DFT results

Zn3CdO4 [P-43m, cubic]
functional: PBE
mh* (harmonic average over directions): 0.261 m₀

zirconium tetrachloride [P2/c, monoclinic], under 4 GPa
functional: LDA
remark: doubtful
mh* (harmonic average over directions): 1.089 m₀

CsCl-type cesium iodide [Pm-3m, cubic]
functional: PBEsol+SOC
mh* (harmonic average over directions): 0.798 m₀

magnesium metastannate [R32, rhombohedral]
functional: PBE+D3
remark: doubtful
mh* (harmonic average over directions): 2.274 m₀